DFT results

Na2Ba2B10O17(OH)2 (C2), (201) surface, ending in half a plane of Na2O2 over B, from the bulk band edges
functional: r2SCAN meta-GGA
ionization potential: 6.31 eV

perovskite BiRhO3, (100) surface plane, outermost layer 2 O, subsurface Bi, from the bulk band edges
functional: HSE06 hybrid DFT
ionization potential: 5.65 eV

triclinic C18H12F4MnN2O6 (P-1), (10-1) surface plane, outermost layer H, subsurface CN (out of CNF), CH (out of CH2O2F), CH, C, C (out of CH) and 2 H, from the bulk band edges
functional: r2SCAN+rVV10
ionization potential: 4.79 eV

tetragonal ScMnAsO (P4/nmm), (102) surface plane, outermost layer MnO, subsurface As, from the bulk band edges
functional: HSE06 hybrid DFT
ionization potential: 4.70 eV